Computed values

trigonal Ag₂F(101̄0)/tetragonal BaTiO₃(100) stack | r2SCAN+rVV10 with HSE06 band edges (remark: this method failed a lab check: a barrier's change between two metals on one substrate) | electron barrier 0.59 eV | hole barrier 2.69 eV
1L-ZrNCl/1L-PbI₂ | r2SCAN+rVV10 | binding energy 9.59 meV/Å² | spacing 3.529 Å | interface dipole -0.03 eV